crystal & space group & case & theory & Seebeck coefficient α for a doping density of 1e+18/cm³ at 300 K [μV/K] & Seebeck coefficient α for a doping density of 1e+19/cm³ at 300 K [μV/K] & Seebeck coefficient α for a doping density of 1e+20/cm³ at 300 K [μV/K] & Seebeck coefficient α for a doping density of 1e+21/cm³ at 300 K [μV/K] \\
\hline
La₂SiO₅ (lanthanum oxyorthosilicate) & No. 14 & n-type conduction & r²SCAN+SOC & -587 & -393 & -228 & -121 \\